DFT results

compound & symmetry & case & functional & remark & result \\
\hline
Ti$_{3}$MoCu$_{2}$(110) surface & P4/mmm & film 4.4 angstroms in thickness & r2SCAN+SOC & - & WF 4.36 eV \\
BaAuZnIn & R3m & (11-20) surface, 6.8 Å film & LDA & doubtful: it includes the strain energy of another functional's geometry & E$_{surf}$ 0.92 J/m² \\
Pd$_{2}$In$_{3}$ & P$\bar{3}$m1 & Sn$_{Pd}$ center, on 1 of 12 sublattice sites & r²SCAN & doubtful & substitution energy 2.29 eV \\
AuGaSe$_{2}$ & Cc & v$_{Ga}$ (q = 0) center, 32 atoms per supercell & PBEsol & doubtful: the moment doesn't fit the electron count, so bands are partly filled on this k-mesh & total spin moment per cell 0.502 μB; maximum local spin moment 0.117 μB \\
IrB3 & P-6m2 & neutral B vacancy (6-fold site), 72-atom cell, Ir-rich & PBEsol & doubtful & E$_{form}$ 0.38 eV \\
Y$_{2}$Ir$_{3}$GaSi$_{4}$ & P$\bar{4}$m2 & v$_{Si}$ (q = 0) center (site 3 of 3), 30-atom host supercell, chemical potentials taken from the elemental phases & r²SCAN & doubtful: a label or description may not fit the structure that was computed & E$_{form}$ 1.17 eV \\
Mg$_{6}$AuZn(100) surface & I4/mmm & film 11.4 angstroms in thickness & r²SCAN & - & mean NN distance 2.856 Å; slab thickness between the outermost nuclei 9.830 Å; closest atom–atom distance 2.700 Å \\
MnNi$_{2}$Al$_{3}$ & - & (110) slab, ~8 Å thick, outermost Al replaced by Zn & PBEsol & - & mean NN distance 2.431 Å; distance between the outermost atomic planes 6.261 Å; nearest-neighbour distance from a substitution site to the rest of the slab 2.455 Å \\
Al$_{2}$CS(110) surface & I$\bar{4}$2d & film 8.9 angstroms in thickness & HSE06 & - & E$_{surf}$ 1.61 J/m² \\
La$_{3}$Pt$_{2}$NiIn$_{3}$(10$\bar{1}$0) surface & P$\bar{6}$2m & film 6.6 angstroms in thickness & r²SCAN & - & WF 2.58 eV \\
Sc$_{4}$TeS$_{3}$Se & P$\bar{1}$ & - & PBEsol & - & D(E) averaged from about 0.4 eV below to about 0.4 eV above E$_{F}$ 0.415 states/eV per atom; ΔE$_{mix}$ vs. C2/m Sc$_{4}$Te$_{4}$Se and C2/m Sc$_{4}$S$_{4}$Se 8.304 meV/atom \\
Sr$_{2}$Au$_{4}$ZnSi$_{3}$ & P$\bar{4}$m2 & v$_{Sr}$ (q = 0) center, 30-atom host supercell, chemical potentials taken from the elemental phases & PET-OMat-S (machine-learned potential) & - & E$_{form}$ 3.17 eV \\